When the P21/c monoclinic phase of ZrO2 with In dopants on 3.12% of cation sites and Ta co-dopants on 3.12% (σ = 0, single SQS configuration, Zr30InTaO64) is calculated with DFT (LDA) (remark: not checked against measurements), the energy relative to the polar orthorhombic Pca2_1 phase is -37.0 meV per formula unit.

We ran DFT-PBEsol on the band of the umbrella of SiH3 bonded to Si (one mode per cell) at the reacting site after the step SiH4(g) → SiH3* + H* (at an adatom and the nearest rest atom (bare Si and bare Si)) on clean Si(111)-2×2 with adatoms (1.5 nm² cell) (remark: not checked against measurements; the product may have lower forms) and found that its infrared intensity I_⊥ (per cell, field perpendicular to the surface plane) is 71 km/mol.

When one N2 molecule on free-standing monolayer 1H-MoS2 with one Mo vacancy (at the transition state for passing through) is calculated with HSE06-D3(BJ) on r2SCAN+rVV10 geometries (remark: the gas bonds to the opening on its way, and may stay there), the theoretical Γ-point band gap (80-atom sheet supercell) is 1.00 eV.

When an O atom (bonded to 2 In and 1 Ga; 1.88 Å from the defect) at interstitial H (charge -1; as a hydroxyl; nearest metals Zn at 2.5 Å, In at 2.7 Å, In at 2.8 Å, Ga at 2.9 Å and Zn at 2.9 Å) in amorphous In-Ga-Zn oxide (In:Ga:Zn = 2:2:1) is calculated with LAK on r2SCAN geometries (remark: such values missed their lab check; a learned potential made the glass; it may ionize in a larger cell; metals trap two of the electrons, and in HSE06 such forms are almost never as stable as charge +1; includes a lasting rearrangement of the glass; the sign means little, as η is near 1), the electric quadrupole coupling constant C_Q of the O-17 nucleus is -3.88 MHz.

We ran DFT-PBEsol on RP Ca2TiO4 (film orientation: (001), biaxial strain: -2%, space group: Pbca, axes: ideal Ruddlesden-Popper cell, a ≤ b) (remark: the same calculation in r2SCAN+rVV10 missed its lab check; r2SCAN+rVV10 missed a lab check of how strain shifts anatase's soft mode) and found that its a-axis soft-mode frequency is 109 1/cm, its soft phonon frequency for polarization along b is 109 1/cm, its frequency of the c-polarised soft phonon is 301 1/cm, its fractional soft-mode contribution to ε_ion along a is 0.32, its Δε_soft/ε_ion along b is 0.32 and its soft-mode share of the c-axis lattice permittivity is 0.12.

We ran RPBE on migration of the Al_Co–V_Co pair in fluorite-type CoSi2 (path: the lowest for long-range travel) (remark: not checked against measurements) and found that its activation barrier for hopping is 2.64 eV.

We ran B3LYP-D4/C-PCM with no outer waters on [Ru(NH3)(H2O)5]²⁺ in aqueous solution (octahedral, S = 0) and found that its largest harmonic wavenumber is 3811 1/cm.

When the reaction SiH(NMe2)3 → Si(NMe2)3* + H* (SiH(NMe2)3 = tris(dimethylamino)silane) on clean tungsten (110) surface (A = 1.13 nm², P = 10 Pa) is calculated with transition-state theory on rev-vdW-DF2//r2SCAN+rVV10 (remark: this method missed its lab check on sticking probabilities; an upper limit; no saddle was found), the log10 γ (γ = reaction probability per collision) at 250 °C is 0.0.

We ran r2SCAN on r2SCAN+rVV10 geometries on a freestanding (011)-oriented HfO2 thin film 8 cation layers thick, cut from the ferroelectric orthorhombic Pca2_1 phase (polar axis ∥ c, biaxial strain ε = -3%, uncapped) (remark: not checked against measurements; it may have no barrier to the lower form; only metastable) and found that its E_vac at the face with positive polarisation charge referenced to E_vac at the face with negative polarisation charge is -1.51 eV.

When an O vacancy (charge +1; the missing O was bonded to 4 In; nearest metals In at 2.1 Å, In at 2.1 Å, In at 2.4 Å, In at 2.4 Å and Ga at 3.8 Å) in amorphous indium gallium oxide with an atomic In:Ga ratio of 2:1 is calculated with DFT-r2SCAN (remark: not checked against measurements; a learned potential made the glass; it may ionize in a larger cell), the RMS field spread σ_B of the whole In, Ga and H EPR hyperfine pattern about its center of gravity is 209.5 mT, the second-moment width √M_2 of the full In, Ga and H ESR hyperfine envelope omitting the nucleus with the largest share of M_2 is 103.8 mT and the spin participation ratio (as a fraction of a cell of about 180 atoms) is 0.071.

We ran HSE06 ΔSCF on r2SCAN+rVV10 geometries on a C atom (in a molecule with no bond to the surface; bonded to H, O and C) of intact adsorbed benzaldehyde on a-SiO2 (4.1 OH/nm²) (surface concentration Γ = 0.69 nm⁻²) (remark: not checked against measurements; one small patch, and a learned potential made the glass; the surface is metastable, as it has a lower form; at best metastable, as a reacted form is lower) and found that its core-level C 1s binding-energy shift (relative to C bonded to H, O and C in gaseous benzaldehyde) is 0.20 eV.

When a shorted thin-film capacitor of wurtzite-structured Al0.67Sc0.33N(0001) with Ti-terminated TiC(111) as top and bottom electrodes (8-cation-layer monodomain film, minority cations ordered in zigzag chains, sharp interfaces, NaCl-type TiC electrodes strained to the film lattice, layer index increasing in the direction of the polarization) is calculated with r2SCAN+rVV10 (remark: not checked against measurements; the electrode is strained by up to 7.1%), the cation–anion polar displacement along the film normal in cation plane 1 is 0.51 Å, the cation–anion polar displacement along the film normal in cation plane 2 is 0.49 Å, the cation–anion polar displacement along the film normal in cation plane 3 is 0.49 Å, the cation–anion polar displacement along the film normal in cation plane 4 is 0.49 Å, the cation–anion polar displacement along the film normal in cation plane 5 is 0.50 Å and the cation–anion polar displacement along the film normal in cation plane 6 is 0.49 Å.

When a C atom (bonded to 2 H, O and C) of intact adsorbed EtOH on Ir(111) with one fcc-bound O atom per four top-layer Ir atoms (2×2 periodicity) (surface concentration Γ = 0.98 nm⁻²) is calculated with r2SCAN+rVV10, the internuclear distance of the carbon-hydrogen bond is 1.09 Å, the internuclear distance of the carbon-oxygen bond is 1.46 Å, the r(C-C) is 1.50 Å and the vertical offset Δz from the highest non-H atom of the pre-adsorption surface is 2.0 Å.

We ran DFT-r2SCAN on a Ga atom (bonded to 4 O at 1.82 to 1.93 Å) in amorphous oxide with a metal composition of In:Ga:Zn = 4:1:1 (no defects, quench #3) (remark: such values missed their lab check; a learned potential made the glass) and found that its ⁷¹Ga C_Q is 20.6 MHz and its η_Q is 0.21.

We ran transition-state theory on PBEsol with r2SCAN+rVV10's prefactor on a single adatom of Ru on Cu(100) with one quarter of its top-layer sites taken by Mg (remark: not checked against measurements; the adatom is metastable, as it's lower once it enters or rearranges the surface; the added element's arrangement is assumed) and found that its hopping rate per path in the easiest direction at 25 °C is 0.00088 s⁻¹, its hopping rate per path in the easiest direction at 100 °C is 1.3 s⁻¹, its hopping rate per path in the easiest direction at 250 °C is 5100 s⁻¹ and its hopping rate per path in the easiest direction at 400 °C is 510000 s⁻¹.

We ran B2GP-PLYP-D3(BJ)//ωB97X-D3(BJ) on the dissociative attachment process e + MoSF3 → F + MoSF2⁻ in the gas phase (remark: not checked against measurements) and found that its thermochemical threshold at 0 K is 2.64 eV.